compound; space group; case; functional; calculated HOMO-LUMO gap [eV]
Hf5S6Se2Te2; Cm, monoclinic; neutral hafnium self-interstitial (Hf_i), supercell of 30 atoms; HSE06+D3(BJ); 0.000